Calculated properties

Compound; Space group; Theory; Remark; Result
Al3PdSr; I4mm; GGA-PBEsol; -; "single-crystal elastic constant C33 119.8 GPa; single-crystal elastic constant C44 42.03 GPa; ν_VRH 0.285; longitudinal sound speed in the polycrystalline material 5.271 km/s; transverse acoustic velocity v_T in polycrystalline form 2.890 km/s; Debye temperature derived from elastic moduli 350.5 K"
SnSeTe; P-3m1; rVV10; -; "volumetric mass density 6.150 g cm⁻³; average nearest-neighbor distance 2.988 Å; a 4.265 Å; c 11.15 Å; mean distance d_avg of the 6 nearest atoms from the Sn site 2.988 Å"
Br5CaPd; C2/c; vdW-DF2; doubtful: it relaxed to a cell whose proportions differ from the given one's by over 8%; ΔE_f -1.31 eV atom⁻¹
HfMgPd2; P63/mmc; GGA-PBEsol; -; intrinsic resistivity at 300 K 19.6 uOhm cm